DFT results

[r2SCAN] Ba6Ag3Ge5 [Cm]: Ge 4p orbital occupancy per atom = 3.7, occupied Ge 4p band center relative to the Fermi level = -1.66 eV
[r2SCAN+rVV10] Ba4AsS2 [Cmcm]: Pugh's ratio B/G = 1.90, longitudinal sound velocity = 3.61 km s⁻¹, transverse sound velocity = 2.01 km s⁻¹, mean acoustic wave velocity = 2.23 km s⁻¹, T_Debye = 201 K, minimum lattice contribution to the thermal conductivity = 0.39 W m-1 K-1
[r2SCAN] La2AcGaN4 [Cmcm]: first-neighbor distance r(Ga–N) = 1.92 Å, first-neighbor distance r(La–N) = 2.48 Å, first-neighbor distance r(Ac–N) = 2.80 Å
[r2SCAN] MgCuAs2 [Fmmm]: unscreened plasma frequency = 4.30 eV, r.m.s. Fermi speed = 5.82 ×10⁵ m/s, ρ_0λ product = 18.3 ×10⁻¹⁶ Ω m², ħω_p,min = 2.48 eV, maximum Drude plasma frequency = 5.50 eV, electrical resistivity times electron mean free path (ρ·λ) for transport along the best axis = 13.4 ×10⁻¹⁶ Ω m²
[HSE06] LiTl3Mn2Br9 [P-3m1]: calculated band gap E_g = 0.00 eV
[r2SCAN] La2Au3Al6 [P-62m]: La-site V_zz = -4.63 ×10²¹ V/m², EFG asymmetry parameter η at the La site = 0.00, magnitude of the La quadrupole coupling constant = 23.1 MHz, highest La NQR frequency = 4.94 MHz
[r2SCAN+rVV10] NpH2F4 [P2/m]: H-site V_zz = 3.26 ×10²¹ V/m², EFG asymmetry parameter η at the H site = 0.00, magnitude of the H quadrupole coupling constant = 0.225 MHz, highest H NQR frequency = 0.169 MHz
[r2SCAN] Ba6Au5Sn [Immm]: interband imaginary permittivity ε″ at 3 eV = 4.4, interband imaginary permittivity ε″ at 5 eV = 5.8
[r2SCAN+rVV10] CsCoNpSe3 [Cmcm]: net magnetic moment μ = 0.00 μB/atom
[r2SCAN] ZnAl4 [I4/m]: volume per atom = 15.8 Å³ per atom
[r2SCAN] Sc2Co3Ga9 [C2/c]: mean Bader charge on scandium atoms = 1.50 e, mean Bader charge on cobalt atoms = -0.60 e, mean Bader charge on gallium atoms = -0.13 e
[HSE06] MnNb3(PO4)6 [P1]: calculated minimum direct energy gap = 3.05 eV